Calculated properties

GaInNSb (No. 25); DFT-PBE (remark: doubtful); density of states within about 0.2 eV of the Fermi level: 0.300 states/eV per atom
In$_2$Ga$_2$AsBi$_3$ (No. 44), pressurized to 0.5 GPa; PBE+D3(BJ); density of states within about 0.2 eV of the Fermi level: 0.514 states/eV per atom
SnGaCo$_2$ (No. 123), pressurized to 3 GPa; DFT (LDA) (remark: doubtful: the average over energy may be far from the value at the Fermi level itself, and can even change the other way); density of states within about 0.2 eV of the Fermi level: 0.461 states/eV per atom; spin polarisation near the Fermi level: 10.54 %
Ni$_2$PtMn (No. 25); DFT-PBE; density of states within about 0.2 eV of the Fermi level: 0.885 states/eV per atom; spin polarisation near the Fermi level: 3.28 %; largest spin moment on one atom: 3.432 μB
PdPt$_3$Ge$_4$ (No. 6), uniaxial strain ∥ [010]: +2%; AM05; density of states within about 0.2 eV of the Fermi level: 0.271 states/eV per atom
ordered LiAuSnSb$_{1.5}$As$_{0.5}$ (No. 42); DFT (r2SCAN); density of states within about 0.2 eV of the Fermi level: 0.168 states/eV per atom
Ga-I; PW91; density of states within about 0.2 eV of the Fermi level: 0.217 states/eV per atom; mean Fermi velocity: 7.858 10⁵ m/s
ZnCuO$_2$ (No. 129); WC; density of states within about 0.2 eV of the Fermi level: 0.305 states/eV per atom